| Compound | Case | Method | Remark | Charge state stable throughout the band gap of Si0.75Ge0.25 [e] |
|---|---|---|---|---|
| O interstitial near the interface of SiO2 and Si0.75Ge0.25(001) strained to Si | 1.7 Å into the Si0.75Ge0.25 from interface 1, bonded to 3 Si at charge +2, bonded to 2 Si at charge 0 | hybrid DFT (HSE06) | one site in one model; shallow levels aren't counted | 0.00 |